{"compound": "rhombohedral Al2CS", "space_group": "No. 160", "system": "(11-20) slab, 5.2 Å slab", "method": "PET-MAD-S 1.6 (machine-learned potential)", "surface energy [J/m²]": 1.41}
{"compound": "LiNbO3-type magnesium metasilicate", "system": "(11-20) slab, 4.9 Å slab", "method": "PET-OMat-S (machine-learned potential)", "surface energy [J/m²]": 0.99}
{"compound": "NaCrS2", "space_group": "P-3m1", "system": "(11-20) surface, 5.3 Å film", "method": "LDA", "remark": "doubtful: it includes the strain energy of another functional's geometry", "surface energy [J/m²]": 0.98}
{"compound": "rhombohedral Ti4CN3", "space_group": "No. 166", "system": "(11-20) slab, 4.5 Å slab", "method": "PBE", "surface energy [J/m²]": 3.04}
{"compound": "cubic AuGa2", "space_group": "No. 225", "system": "(111) slab, 10.5 Å slab", "method": "PBEsol+D3", "remark": "doubtful: it includes the strain energy of another functional's geometry", "surface energy [J/m²]": 1.13}
{"compound": "monoclinic Si2GeN4", "space_group": "No. 11", "system": "(010) slab, 4.5 Å slab", "method": "PBE", "surface energy [J/m²]": 2.53}
{"compound": "trigonal Cu2InGaO4", "space_group": "No. 164", "system": "(10-10) slab, 8.2 Å slab", "method": "revPBE+D3(BJ)", "remark": "doubtful: it includes the strain energy of another functional's geometry", "surface energy [J/m²]": 1.14}
{"compound": "Zn5S4Se", "space_group": "R3m", "system": "(11-20) surface, 3.9 Å film", "method": "PET-MAD-S 1.6 (machine-learned potential)", "surface energy [J/m²]": 0.42}